{"formula": "Ag2Cu2SbSn", "sg": "P4mm", "xc": "DFT-r2SCAN", "density [g/cm³]": 8.860, "mean distance to the nearest neighbour [Å]": 2.654, "lattice constant a [Å]": 4.061, "lattice constant c [Å]": 6.630, "mean distance from the Cu site to its 9 nearest neighbours [Å]": 2.801}
{"formula": "Hg4S3Te", "sg": "Amm2", "xc": "DFT-r2SCAN", "density [g/cm³]": 7.526, "mean distance to the nearest neighbour [Å]": 2.601, "lattice constant a [Å]": 4.306, "lattice constant b [Å]": 8.628, "lattice constant c [Å]": 12.19, "mean distance from the Hg site to its 4 nearest neighbours [Å]": 2.643}
{"formula": "Sc3NiPt2", "sg": "P-3m1", "xc": "DFT-PBEsol", "density [g/cm³]": 9.659, "mean distance to the nearest neighbour [Å]": 2.747, "lattice constant a [Å]": 4.550, "lattice constant c [Å]": 5.597, "mean distance from Ni to its 8 nearest neighbours [Å]": 2.784, "mean distance from Pt to its 8 nearest neighbours [Å]": 2.794}
{"formula": "Al4Pd5Sc", "sg": "P4/mmm", "xc": "DFT-r2SCAN", "density [g/cm³]": 7.632, "mean distance to the nearest neighbour [Å]": 2.650, "lattice constant a [Å]": 3.077, "lattice constant c [Å]": 15.74, "mean distance from the Sc site to its 14 nearest neighbours [Å]": 3.010}